formula	space group	case	functional	result
TbSF	P4/nmm	praseodymium on the terbium site	r2SCAN with HSE06 band edges	non-4f unpaired-electron count for net charge +1 1; non-4f unpaired-electron count for net charge 0 0.00
BaCaMgSbP	Cmc2_1	nickel on the magnesium site	r2SCAN+rVV10 with HSE06 band edges	emission FWHM at room temperature for hole capture in charge state -1 0.23 eV